Calculated properties

compound & space group & case & method & result \\
\hline
A15 V3Ga & Pm-3n & - & GGA-PBEsol & density of states within about 0.2 eV of the Fermi level 1.829 states/eV per atom \\
Nb3In & P4/mmm & - & rev-vdW-DF2 & elastic constant C33 179.2 GPa; elastic constant C44 68.47 GPa; Poisson's ratio (Hill average) 0.321; longitudinal speed of sound in a polycrystal 5.088 km/s; transverse speed of sound in a polycrystal 2.611 km/s; elastic Debye temperature 326.6 K \\
intermetallic PdAuSn & R3m, no. 160 & - & r²SCAN & volume 20.6 Å³/atom \\
C$_{7}$H$_{6}$N$_{2}$ & P2$_{1}$, no. 4 & - & DD-RSH-CAM & computed band gap 5.94 eV \\
yttrium selenide Y$_{2}$Se$_{3}$ & P$\bar{3}$m1, no. 164 & +2.25% shear strain between [1-100] and [0001] & QSGW & onset of strong absorption (10 per μm) 3.021 eV; reflectance at 589 nm 25.77 %; refractive index at 589 nm 3.062; extinction coefficient at 589 nm 0.000; refractive index at 193 nm 2.226; extinction coefficient at 193 nm 2.140 \\
orthorhombic AgCNS & Pnnm, no. 58 & - & evGW0@r2SCAN & computed smallest direct gap 4.054 eV \\
SnGeCSi$_{5}$ & P222, no. 16 & -1.5% uniaxial strain along [001] & r²SCAN & lattice constant a 5.290 Å; lattice constant b 5.378 Å; lattice constant c 5.303 Å; density 3.784 g/cm³; mean distance to the nearest neighbour 2.170 Å; shortest distance from Si to its first shell of neighbours 2.023 Å \\
SrGeH6 & Fm-3m & - & r2SCAN-L & electron effective mass 0.39 m_e \\